| crystal | case | method | remark | ΔE relative to wurtzite [meV per formula unit] |
|---|---|---|---|---|
| planar-constrained hexagonal h-AlN with 16.7% of the cations replaced by Be and 16.7% by Sn | stress-free, Al32Be8Sn8N48 SQS supercell, one configuration | LDA | not checked against measurements | 270.4 |
| planar-constrained hexagonal h-AlN with 25% of the cations replaced by Mg and 25% by Sn | stress-free, Al24Mg12Sn12N48 SQS supercell, one configuration | r2SCAN | not checked against measurements | 212.6 |
| sphalerite-structure Al0.67Sc0.33N:(Ca,Ti) with 4.17 at.% Ca and 4.17 at.% Ti relative to all cations | stress-free, Al28Sc16Ti2Ca2N48 SQS supercell, one configuration | HSE06 on r2SCAN+rVV10 geometries | not checked against measurements | 122.8 |
| rock salt AlN with Li on 8.33% of the cation sites and P on 8.33% of the cation sites | stress-free, one quasi-random Al40Li4P4N48 cell | LDA | the same calculation in r2SCAN+rVV10 missed its lab check | 107.8 |
| rock salt Al0.67Sc0.33N with Si on 2.08% of the cation sites and C on 2.08% of the anion sites | stress-free, one quasi-random Al31Sc16SiCN47 cell | LDA | the same calculation in r2SCAN+rVV10 missed its lab check | 27.1 |
| sphalerite-structure Al0.75Sc0.25N:(Zn,Zr) with 2.08 at.% Zn and 2.08 at.% Zr relative to all cations | stress-free, Al34Sc12ZrZnN48 SQS supercell, one configuration | LDA | not checked against measurements | 102.5 |
| sphalerite-structure AlN:(Be,Si) with 4.17 at.% Be and 4.17 at.% Si relative to all cations | stress-free, Al44Be2Si2N48 SQS supercell, one configuration | LDA | not checked against measurements | 48.8 |
| sphalerite-structure AlN:(Li,Ta) with 16.7 at.% Li and 16.7 at.% Ta relative to all cations | stress-free, Al32Li8Ta8N48 SQS supercell, one configuration | HSE06 on r2SCAN+rVV10 geometries | not checked against measurements | 51.9 |
| zinc blende Al0.75Sc0.25N with Zn on 2.08% of the cation sites and Hf on 2.08% of the cation sites | stress-free, one quasi-random Al34Sc12HfZnN48 cell | LDA | not checked against measurements | 101.5 |
| sphalerite-structure GaN:(Li,Ti) with 2.08 at.% Li and 4.17 at.% Ti relative to all cations | stress-free, Ga45Ti2LiN48 SQS supercell, one configuration | HSE06 on r2SCAN+rVV10 geometries | not checked against measurements | 27.4 |
| sphalerite-structure GaN:(Mg,Ge) with 12.5 at.% Mg and 12.5 at.% Ge relative to all cations | stress-free, Ga36Mg6Ge6N48 SQS supercell, one configuration | r2SCAN | not checked against measurements | -10.0 |
| sphalerite-structure AlN:(Li,P) with 16.7 at.% Li and 16.7 at.% P relative to all cations | stress-free, Al32Li8P8N48 SQS supercell, one configuration | PBEsol | not checked against measurements | -44.7 |
| planar-constrained hexagonal h-ZnO with 16.7% of the cations replaced by Na and 16.7% by Y | stress-free, Zn32Na8Y8O48 SQS supercell, one configuration | HSE06 on r2SCAN+rVV10 geometries | not checked against measurements | 51.2 |
| layered hexagonal (held flat) ZnO with La on 12.5% of the cation sites and compensating vacancies on 6.25% of the cation sites | stress-free, one quasi-random Zn39La6O48 cell | r2SCAN+rVV10 | not checked against measurements | 137.2 |
| layered hexagonal (held flat) AlN with Ca on 4.17% of the cation sites and Ge on 4.17% of the cation sites | stress-free, one quasi-random Al44Ca2Ge2N48 cell | r2SCAN | not checked against measurements | 252.4 |
| sphalerite-structure AlN:(Be,Sn) with 8.33 at.% Be and 8.33 at.% Sn relative to all cations | stress-free, Al40Be4Sn4N48 SQS supercell, one configuration | LDA | not checked against measurements | 19.3 |